{"formula": "SrPbCu₄O₆", "sg": "C2/m", "xc": "GAM", "E_form [eV atom⁻¹]": -0.76}
{"formula": "MgAlInSiO₆", "sg": "R3", "xc": "DFT-r2SCAN", "E_form [eV atom⁻¹]": -2.77}
{"formula": "Ba3ZnO4", "sg": "Amm2", "xc": "MACE-MPA-0 (machine-learned potential)", "E_form [eV atom⁻¹]": -2.19}
{"formula": "LaZnGa₃", "sg": "I4̄m2", "xc": "rSCAN", "remark": "doubtful: it includes the strain energy of another functional's geometry", "E_form [eV atom⁻¹]": -0.59}
{"formula": "V4AlSn", "sg": "I422", "xc": "DFT-PBEsol", "E_form [eV atom⁻¹]": 0.18}
{"formula": "Zn₅In₂S₈", "sg": "I4̄m2", "xc": "AM05", "remark": "doubtful: it includes the strain energy of another functional's geometry", "E_form [eV atom⁻¹]": -0.74}
{"formula": "Cs₂TaOI₅", "sg": "I4mm", "xc": "DFT-r2SCAN", "E_form [eV atom⁻¹]": -1.60}
{"formula": "ZrNb₄Co", "sg": "P4/mmm", "xc": "DFT-r2SCAN", "E_form [eV atom⁻¹]": 0.12}
{"formula": "RuRh₂CoAl₄", "sg": "R3̄m", "xc": "LAK", "remark": "doubtful: it includes the strain energy of another functional's geometry", "E_form [eV atom⁻¹]": -0.88}
{"formula": "ordered Cd₀.₂₅Zn₀.₇₅Te", "sg": "P4̄m2", "xc": "DFT-PBEsol", "E_form [eV atom⁻¹]": -0.39}
{"formula": "ICl₃", "sg": "P1̄", "xc": "rev-vdW-DF2", "E_form [eV atom⁻¹]": -0.46, "expt.": "formation enthalpy = -89.5 kJ/mol (298 K)"}
{"formula": "LaPdPb", "sg": "P6̄m2", "xc": "SCAN+rVV10", "E_form [eV atom⁻¹]": -0.91}
{"formula": "HgZn₄Se₄Te", "sg": "R3m", "xc": "DFT-PBEsol", "E_form [eV atom⁻¹]": -0.49}
{"formula": "Li₂BaGeS₃Se", "sg": "Cm", "xc": "DFT (LDA)", "remark": "doubtful: it includes the strain energy of another functional's geometry", "E_form [eV atom⁻¹]": -1.32}
{"formula": "YCoGeSi", "sg": "Cmcm", "xc": "PET-OMat-S (machine-learned potential)", "E_form [eV atom⁻¹]": -0.76}
{"formula": "Ca₂HgO₂Cl₂", "sg": "C2/m", "xc": "DFT-r2SCAN", "E_form [eV atom⁻¹]": -2.27}